First-principles data

ZrCuSi2 (P4/nmm) was studied in r2SCAN with the coupling to phonons, where its r2SCAN Sommerfeld coefficient equals 4.59 mJ/(mol K²).